First-principles data

* Ba2RhO4 [I41/acd], at 300 K: r²SCAN frequency below which heat is carried in 100 nm grains (50%) 64 cm-1, frequency below which heat is carried in 100 nm grains (90%) 337 cm-1